- RbBeCl3 (space group Cmc2_1, no. 36), neutral interstitial fluorine atom, 30-atom supercell: r2SCAN maximum atomic displacement in the host lattice 1.382 Å
- Ti6WIr5 (space group Cmmm), neutral Ir vacancy (site 3 of 3), 36-atom cell: r2SCAN maximum atomic displacement in the host lattice 0.081 Å
- Ba5Al6 (space group P-6m2), neutral Ba interstitial, 33-atom cell: r2SCAN maximum atomic displacement in the host lattice 1.596 Å
- Sc2GaAl2N5 (space group Imm2, no. 44), neutral gallium self-interstitial, 50-atom supercell: r2SCAN maximum atomic displacement in the host lattice 1.310 Å
- ordered Hg0.2Zn0.8S (space group I-4, no. 82), neutral zinc self-interstitial, 40-atom supercell: r2SCAN maximum atomic displacement in the host lattice 1.105 Å
- HfTaSSe3 (space group P3m1), neutral S interstitial, 24-atom cell: r²SCAN+D3(BJ) maximum atomic displacement in the host lattice 1.065 Å
- Mg3Y3PtCuAl (space group P3), neutral Pt interstitial, 27-atom cell: r2SCAN maximum atomic displacement in the host lattice 2.620 Å
- In7GaP4As4 (space group R3m, no. 160), neutral phosphorus self-interstitial, 48-atom supercell: r2SCAN maximum atomic displacement in the host lattice 0.781 Å
- La6SiP2Se3 (space group C2/m, no. 12), neutral interstitial hydrogen atom, 36-atom supercell: r2SCAN maximum atomic displacement in the host lattice 0.090 Å
- Sc2GeSe4 (space group R3m), neutral Li interstitial, 28-atom cell: r²SCAN+rVV10 maximum atomic displacement in the host lattice 0.238 Å
- RbYTl2Cl6 (space group R3), neutral Y interstitial, 30-atom cell: PBEsol maximum atomic displacement in the host lattice 2.273 Å
- Co3Ni4Al7 (space group Pm, no. 6), neutral interstitial carbon atom, 28-atom supercell: r2SCAN maximum atomic displacement in the host lattice 0.347 Å
- RbIrPoO6 (space group P312), neutral Li interstitial, 27-atom cell: r2SCAN maximum atomic displacement in the host lattice 0.159 Å
- ordered Hf0.25Zr0.75Zn2 (space group P3m1, no. 156), neutral vacant zinc site (site 2 of 4), 36-atom supercell: r2SCAN maximum atomic displacement in the host lattice 0.157 Å
- CsSnFBr2 (space group P-1, no. 2), neutral bromine self-interstitial, 30-atom supercell: HSE06 maximum atomic displacement in the host lattice 0.878 Å
- HfCoNiSi3 (space group R3m), neutral Co interstitial, 24-atom cell: r2SCAN maximum atomic displacement in the host lattice 0.242 Å